First-principles data

Task: estimate the DFT-r2SCAN result for a neutral Sn-on-Ga antisite in In2Ga2SnO8 (C2/m) (39-atom cell).
Answer: mean outward shift of the defect site's first shell of neighbours 0.055 Å and largest shift of a host atom 0.153 Å

Q: What does DFT-HSE06 give for BaN6 (P21/m)?
A: The theoretical band gap is 5.12 eV.

Task: estimate the DFT-r2SCAN result for a neutral K interstitial in KFeMo2O8 (P-3m1) (36-atom cell, from the pure elements).
Answer: defect formation energy -2.49 eV

Q: What does DFT-r2SCAN give for BaSrCoWO₆ (F4̄3m, no. 216) (remark: not the ground state)?
A: The lattice constant a is 7.992 Å.

Q: What does DFT-PBEsol give for the (010) surface of Sc6Te3SeS2 (C2/m) (17.4 Å film)?
A: The density of states within about 0.2 eV of the Fermi level is 0.667 states/eV per atom.

Q: What does revPBE0 give for a C-on-N substitution (CN) (site 1 of 3) in InGa₅N₃As₃ (P3m1, no. 156) (1 out of 12)?
A: The theoretical gap between filled and empty levels is 0.000 eV.

Task: estimate the DFT (LDA) result for a two-dimensional crystal of Ca₂In₂S₅ (P3̄m1, no. 164) (2 layers thick).
Answer: ionization potential 5.67 eV

Task: estimate the DFT-HSE06 result for Hf₆Ir₅Rh (P1̄, no. 2).
Answer: density of states within about 0.4 eV of the Fermi level 0.354 states/eV per atom